MoTa2Si6 [C222]
functional: PBEsol+DMFT
largest persistent d-electron local moment in the paramagnet: 0.083 μB
largest instantaneous d-shell magnetic moment: 1.708 μB
m*/m_band: 1.025

NiPt2Zr [P4/mmm]
functional: PBEsol+DMFT
largest persistent d-electron local moment in the paramagnet: 0.038 μB
largest instantaneous d-shell magnetic moment: 1.009 μB
m*/m_band: 1.169

GaTiSi [Cmcm]
functional: PBEsol+DMFT
largest persistent d-electron local moment in the paramagnet: 0.133 μB
largest instantaneous d-shell magnetic moment: 1.635 μB
m*/m_band: 1.124

TiB3 [C2/m]
functional: PBEsol+DMFT
largest persistent d-electron local moment in the paramagnet: 0.094 μB
largest instantaneous d-shell magnetic moment: 1.559 μB
m*/m_band: 1.069

NiSnF6 [R-3]
functional: PBEsol+DMFT
largest persistent d-electron local moment in the paramagnet: 1.928 μB
largest instantaneous d-shell magnetic moment: 1.946 μB

LaCoP [I41md]
functional: PBEsol+DMFT
largest persistent d-electron local moment in the paramagnet: 0.356 μB
largest instantaneous d-shell magnetic moment: 1.456 μB
m*/m_band: 1.464

Al3PdTi2 [R-3m], using the Zr2PdAl3 cell parameters
functional: PBEsol+DMFT
largest persistent d-electron local moment in the paramagnet: 0.590 μB
largest instantaneous d-shell magnetic moment: 1.734 μB
m*/m_band: 1.469

Pt4CrHf [Pmmm], using the HfMoPt4 cell parameters
functional: PBEsol+DMFT
largest persistent d-electron local moment in the paramagnet: 3.432 μB
largest instantaneous d-shell magnetic moment: 3.700 μB

TaRuO4 [I4_1md]
functional: PBEsol+DMFT
largest persistent d-electron local moment in the paramagnet: 0.814 μB
largest instantaneous d-shell magnetic moment: 1.441 μB

Co6MoTi [P4/mmm]
functional: PBEsol+DMFT
largest persistent d-electron local moment in the paramagnet: 0.242 μB
largest instantaneous d-shell magnetic moment: 1.752 μB
m*/m_band: 1.498

Ti3C2Ga [P6_3/mmc]
functional: PBEsol+DMFT
largest persistent d-electron local moment in the paramagnet: 0.079 μB
largest instantaneous d-shell magnetic moment: 1.528 μB
m*/m_band: 1.089

RhZr2Mg [P4mm], at 6 GPa
functional: PBEsol+DMFT
largest persistent d-electron local moment in the paramagnet: 0.026 μB
largest instantaneous d-shell magnetic moment: 1.125 μB
m*/m_band: 1.015

MgNi2Al [P4/mmm]
functional: PBEsol+DMFT
largest persistent d-electron local moment in the paramagnet: 0.066 μB
largest instantaneous d-shell magnetic moment: 0.906 μB
m*/m_band: 1.224

Ag3CoAl4 [P4/mmm]
functional: PBEsol+DMFT
largest persistent d-electron local moment in the paramagnet: 0.330 μB
largest instantaneous d-shell magnetic moment: 1.330 μB
m*/m_band: 1.288

PbNiO3 [R-3]
functional: PBEsol+DMFT
largest persistent d-electron local moment in the paramagnet: 0.040 μB
largest instantaneous d-shell magnetic moment: 1.184 μB

IrNbTaHf [F-43m]
functional: PBEsol+DMFT
largest persistent d-electron local moment in the paramagnet: 0.206 μB
largest instantaneous d-shell magnetic moment: 1.716 μB
m*/m_band: 1.085